First-principles data

With r²SCAN+D3(BJ), we obtain for C6H14P4O4Te2 in P-1 (+2.4% biaxial strain in the (001) plane, other dimensions held) a CBM effective mass of 0.99 m_0.
Calculations on C₃H₅N₃O₈ in Cmc2₁ with LDA (remark: doubtful) yield a CBM effective mass of 6.55 m_0.
With r²SCAN+D3(BJ), we obtain for C₅H₄N₂O₃S₂ in P1̄ (-2.4% biaxial strain in the (001) plane) a CBM effective mass of 2.26 m_0.
Calculations on C8H26Al2N4 in P-1 (+1% biaxial strain in the (001) plane) with r²SCAN+D3(BJ) yield a CBM effective mass of 1.16 m_0.
With mBJ, we obtain for La5AgSe8 in I-4 a CBM effective mass of 1.22 m_0.
Calculations on Al₃Ga₄P₂As₅ in Imm2 with r2SCAN yield a CBM effective mass of 0.23 m_0.
Calculations on AlOBr in Pmmn with HSE06+D3(BJ) yield a CBM effective mass of 0.31 m_0.
Calculations on the magnesium zinc oxide MgZn₃O₄ in Pmc2₁ (+1.5% shear strain between [010] and [001]) with r²SCAN+D4 yield a CBM effective mass of 0.25 m_0.